Computed values

r2SCAN+rVV10 run on amorphous Si2N2O, reaction Si-N + CH3OH → Si-OCH3 + H-N of one molecule with one Si-N bond, at one 1.72 Å bond picked as typical, with the attacked Si bonded to 4 N, and the leaving N to 3 Si at angles of 118° and 128° to the bond, in the product (remark: a learned potential made the glass; other bonds change too; the attacked bond doesn't fully break) finished: atoms-in-molecules (AIM) charge on the Si undergoing attack = 3.11 e, AIM charge on the departing nitrogen atom = -2.04 e, AIM charge on the oxygen atom from the reactant molecule = -1.46 e, partial charge (Bader) on the transferred H = 0.48 e
r2SCAN+rVV10 run on amorphous Zn2SiO4, reaction Si-O + NH3 → Si-NH2 + H-O of one molecule with one Si-O bond, at one 1.63 Å bond picked for a low transition state, with the attacked Si bonded to 4 O, and the leaving O to 1 Si and 2 Zn at angles of 112° and 141° to the bond, at the transition state (remark: a learned potential made the glass; other bonds change too; the attacked bond doesn't fully break) finished: atoms-in-molecules (AIM) charge on the Si undergoing attack = 3.22 e, AIM charge on the departing oxygen atom = -1.48 e, AIM charge on the nitrogen atom from the reactant molecule = -1.30 e, partial charge (Bader) on the transferred H = 0.67 e
r2SCAN+rVV10 run on Hf2Si2O5N2 in non-crystalline form, reaction Si-O + H2 → Si-H + H-O of one molecule with one Si-O bond, at one 1.64 Å bond picked for a low transition state, with the attacked Si bonded to 3 O and 1 N, and the leaving O to 1 Si and 2 Hf at angles of 90° and 138° to the bond, before the molecule comes (remark: a learned potential made the glass) finished: atoms-in-molecules (AIM) charge on the Si undergoing attack = 3.18 e, AIM charge on the departing oxygen atom = -1.52 e
r2SCAN+rVV10 run on Si4O5N2 in non-crystalline form, reaction Si-N + HCl → Si-Cl + H-N of one molecule with one Si-N bond, at one 1.84 Å bond picked for a low product, with the attacked Si bonded to 3 O and 1 N, and the leaving N to 3 Si at angles of 110° and 142° to the bond, at the transition state (remark: a learned potential made the glass) finished: atoms-in-molecules (AIM) charge on the Si undergoing attack = 3.15 e, AIM charge on the departing nitrogen atom = -2.21 e, AIM charge on the chlorine atom from the reactant molecule = -0.38 e, partial charge (Bader) on the transferred H = 0.34 e
r2SCAN+rVV10 run on Si30B8O72 model of borosilicate glass with four B for every 15 Si, reaction Si-O + HCl → Si-Cl + H-O of one molecule with one Si-O bond, at one 1.63 Å bond picked for a low product, with the attacked Si bonded to 4 O, and the leaving O to 1 B and 1 Si at an angle of 137° to the bond, before the molecule comes (remark: the glass is a bond-switching model) finished: atoms-in-molecules (AIM) charge on the Si undergoing attack = 3.27 e, AIM charge on the departing oxygen atom = -1.62 e
r2SCAN+rVV10 run on HfSiO4 in non-crystalline form, reaction Si-O + HBr → Si-Br + H-O of one molecule with one Si-O bond, at one 1.6 Å bond picked for a low transition state and for a low product, with the attacked Si bonded to 4 O, and the leaving O to 2 Si at an angle of 130° to the bond, in the product (remark: a learned potential made the glass; the attacked bond doesn't fully break) finished: atoms-in-molecules (AIM) charge on the Si undergoing attack = 3.15 e, AIM charge on the departing oxygen atom = -1.53 e, AIM charge on the bromine atom from the reactant molecule = -0.69 e, partial charge (Bader) on the transferred H = 0.66 e
r2SCAN+rVV10 run on non-crystalline silicon oxycarbide containing 9 atom % C but no H (simulation cell Si42C10O64), reaction Si-C + H2S → Si-SH + H-C of one molecule with one Si-C bond, at one 1.93 Å bond picked as typical, with the attacked Si bonded to 2 O and 2 C, and the leaving C to 4 Si at angles of 108°, 111° and 127° to the bond, with the molecule beside it, before it reacts (remark: the glass is a bond-switching model) finished: atoms-in-molecules (AIM) charge on the Si undergoing attack = 3.00 e, AIM charge on the departing carbon atom = -2.74 e, AIM charge on the sulfur atom from the reactant molecule = 0.07 e, partial charge (Bader) on the transferred H = -0.02 e
r2SCAN+rVV10 run on amorphous SiOCN with 11 at.% H (Si40O40N18C10H14 model), reaction Si-C + HBr → Si-Br + H-C of one molecule with one Si-C bond, at one 2.03 Å bond picked for a low transition state, with the attacked Si bonded to 1 O, 1 N and 2 C, and the leaving C to 4 Si at angles of 99°, 115° and 116° to the bond, before the molecule comes (remark: the glass is a bond-switching model) finished: atoms-in-molecules (AIM) charge on the Si undergoing attack = 2.93 e, AIM charge on the departing carbon atom = -2.69 e
r2SCAN+rVV10 run on organosilicate glass (SiCOH) with 25% of its bridges as Si-CH2-Si (Si32C16O48H32 model), reaction Si-C + H2S → Si-SH + H-C of one molecule with one Si-C bond, transition structure for one typical scissile bond (originally 1.84 Å), attack at Si bearing 3 O and 1 C, leaving-group C attached to 2 H and 2 Si at 110°, 110° and 110° to the intact bond (remark: the glass is a bond-switching model; other bonds change too) finished: atoms-in-molecules (AIM) charge on the Si undergoing attack = 3.16 e, AIM charge on the departing carbon atom = -0.95 e, AIM charge on the sulfur atom from the reactant molecule = -0.49 e, partial charge (Bader) on the transferred H = -0.06 e
r2SCAN+rVV10 run on amorphous SiOₓ with x = 1.75 (modelled as Si40O70), reaction Si-Si + HBr → Si-Br + H-Si of one molecule with one Si-Si bond, at one 2.38 Å bond picked as typical, with the attacked Si bonded to 3 O and 1 Si, and the leaving Si to 3 O and 1 Si at angles of 107°, 108° and 118° to the bond, before the molecule comes (remark: the glass is a bond-switching model) finished: atoms-in-molecules (AIM) charge on the Si undergoing attack = 2.44 e, AIM charge on the departing silicon atom = 2.54 e
r2SCAN+rVV10 run on organosilicate glass (SiCOH) with CH3/Si = 1 (Si22C22O33H66 model), reaction Si-O + CH3OH → Si-OCH3 + H-O of one molecule with one Si-O bond, product structure for one 1.63 Å bond taken as typical, between an attacked Si with 3 O and 1 C nearest neighbours and a leaving O with 2 Si at 148° to the bond (remark: the glass is a bond-switching model) finished: atoms-in-molecules (AIM) charge on the Si undergoing attack = 3.14 e, AIM charge on the departing oxygen atom = -1.50 e, AIM charge on the oxygen atom from the reactant molecule = -1.39 e, partial charge (Bader) on the transferred H = 0.67 e
r2SCAN+rVV10 run on Si28B6P4O75 model of BPSG with three B and two P for every 14 Si, reaction Si-O + H2S → Si-SH + H-O of one molecule with one Si-O bond, in the final state of the reaction at Si in 4-fold O coordination, cleaving a typical 1.62 Å bond to O that linked 2 Si at an angle of 143° (remark: the glass is a bond-switching model) finished: atoms-in-molecules (AIM) charge on the Si undergoing attack = 3.12 e, AIM charge on the departing oxygen atom = -1.46 e, AIM charge on the sulfur atom from the reactant molecule = -0.62 e, partial charge (Bader) on the transferred H = 0.66 e
r2SCAN+rVV10 run on OSG (SiCOH) with one methyl group per three Si atoms (modeled as Si30C10O55H30), reaction Si-O + H2S → Si-SH + H-O of one molecule with one Si-O bond, in the final state of the reaction at Si in 4-fold O coordination, cleaving a typical 1.62 Å bond to O that linked 2 Si at an angle of 136° (remark: the glass is a bond-switching model) finished: atoms-in-molecules (AIM) charge on the Si undergoing attack = 3.12 e, AIM charge on the departing oxygen atom = -1.47 e, AIM charge on the sulfur atom from the reactant molecule = -0.59 e, partial charge (Bader) on the transferred H = 0.66 e